DFT results

titanium vanadium silicide TiVSi2 in Pmm2 by r2SCAN → unit cell dimension a 3.440 Å, unit-cell parameter b 7.477 Å, lattice parameter c 8.469 Å, ρ_calc 4.726 g/cc, ⟨dNN⟩ 2.527 Å, minimum first-shell distance around V 2.496 Å
cadmium cobalt zinc oxide CdCo2Zn7O10 in P3m1 by PBE+U → unit cell dimension a 3.313 Å, lattice parameter c 26.93 Å
chromium aluminum tin carbide Cr4AlSnC2 in P-6m2 by PBEsol → unit cell dimension a 2.921 Å, lattice parameter c 12.57 Å, ρ_calc 6.750 g/cc, ⟨dNN⟩ 2.153 Å, minimum first-shell distance around C 1.960 Å, maximum first-shell bond length around carbon 1.969 Å
Al4Se3Te3 in P2/m, +0.75% biaxial strain in the (001) plane by PBE+D3(BJ) → unit cell dimension a 6.660 Å, unit-cell parameter b 3.850 Å, lattice parameter c 9.515 Å, ρ_calc 5.056 g/cc, ⟨dNN⟩ 2.595 Å, minimum first-shell distance around Te 2.650 Å
Bi2Sb2Se3Te3 in Cm, -3% uniaxial strain along [010] by PBE+D3(BJ) → unit cell dimension a 19.81 Å, unit-cell parameter b 4.084 Å, lattice parameter c 7.347 Å, ρ_calc 7.196 g/cc, ⟨dNN⟩ 2.913 Å, minimum first-shell distance around Se 2.801 Å
Bi1 Sb3 Te6 in R3m, -4.5% biaxial strain in the (0001) plane by PBE+D3(BJ) → unit cell dimension a 4.109 Å, lattice parameter c 62.47 Å, ρ_calc 7.306 g/cc, ⟨dNN⟩ 3.015 Å, minimum first-shell distance around Bi 3.031 Å, maximum first-shell bond length around bismuth 3.208 Å
scandium tantalum niobium oxide Sc2TaNbO8 in I-4, -2% biaxial strain in the (001) plane by r2SCAN → unit cell dimension a 4.895 Å, lattice parameter c 10.62 Å, ρ_calc 6.420 g/cc, ⟨dNN⟩ 1.917 Å, minimum first-shell distance around Ta 1.882 Å, maximum first-shell bond length around tantalum 1.882 Å
lutetium iron boride Lu4Fe3B6 in C2/m by PBE → unit cell dimension a 9.259 Å, unit-cell parameter b 5.261 Å, lattice parameter c 7.122 Å, interaxial angle β in the conventional cell 103.4 deg
PtPdAu2 intermetallic in P2/m, +1.5% uniaxial strain along [100] by PBEsol → unit cell dimension a 4.950 Å, unit-cell parameter b 2.802 Å, lattice parameter c 13.74 Å, ρ_calc 18.19 g/cc, ⟨dNN⟩ 2.802 Å, minimum first-shell distance around Pd 2.802 Å
hafnium zirconium selenide HfZr3Se8 in C2/m, +1.2% uniaxial strain along [100] by r2SCAN → unit cell dimension a 16.46 Å, unit-cell parameter b 3.848 Å, lattice parameter c 12.20 Å, ρ_calc 5.710 g/cc, ⟨dNN⟩ 2.681 Å, minimum first-shell distance around Zr 2.671 Å
TeO2 (tellurium dioxide), freestanding sheet by PBE (remark: doubtful) → unit cell dimension a 5.424 Å, unit-cell parameter b 5.780 Å, ⟨dNN⟩ 1.941 Å, separation of the outermost nuclei along the surface normal 4.112 Å
tin arsenide Sn3As2 in Pn-3m by PBEsol → unit cell dimension a 6.687 Å, ρ_calc 5.619 g/cc, ⟨dNN⟩ 2.896 Å, minimum first-shell distance around Sn 2.896 Å, maximum first-shell bond length around tin 2.896 Å